* parallel bilayer of H-MoTe2 midway between AbA BcB and AbA CaC stacking, strain: +4% biaxial, stacking order: bottom → top, anions: uppercase: r²SCAN+rVV10 (remark: not checked against measurements) ΔE_tot w.r.t. AbA BcB stacking 22.85 meV per unit cell, vdW gap d_vdW (atomic plane to atomic plane) 3.610 Å
* bilayer of H-MoSTe (Te-Mo-S from the bottom) on WSe2 with its upper layer shifted 5/12 of the cell's long diagonal from AbA AbA stacking, sites lettered from the bottom, anions in capitals, strained to a common lattice, AbA BcB is at 1/3: r²SCAN+rVV10 (remark: not checked against measurements) ΔE_tot w.r.t. AbA BcB stacking 6.48 meV per unit cell, vdW gap d_vdW (atomic plane to atomic plane) 3.569 Å, electrostatic potential of the top vacuum region relative to the bottom one -1476.6 mV